Computed values

FePS (P21/c, monoclinic), Os incorporated on the Fe sublattice, substitution level 1/12
functional: DD-RSH-CAM
calculated widest gap near the Fermi level: 0.623 eV
calculated gap between filled and empty levels: 0.623 eV
experimental value: undoped FePS (arsenopyrite type, P21/c): band gap 0.25 eV (ceramic, thermal gap, from resistivity above 500 K, resistivity vs temperature)

Zn2Sc2O5 (R3m, rhombohedral), Pb incorporated on the Sc sublattice (5-fold site), substitution level 1/8
functional: PBEsol
calculated widest gap near the Fermi level: 1.163 eV
calculated gap between filled and empty levels: 0.000 eV